Simulation summary

- gas-phase dissociative ionization e⁻ + Nb(NtBu)F → Nb(NtBu) + F⁺ + 2 e⁻: ωB97M-V//ωB97X-D3(BJ) (remark: not checked against measurements) thermochemical threshold E$_{th}$(0 K) 23.48 eV
- the gas-phase dissociative ionization e⁻ + GaH(OiPr) → GaH + OiPr⁺ (rearranged) + 2 e⁻: B2GP-PLYP-D3(BJ)//ωB97X-D3(BJ) (remark: not checked against measurements) thermochemical threshold E$_{th}$(0 K) 8.10 eV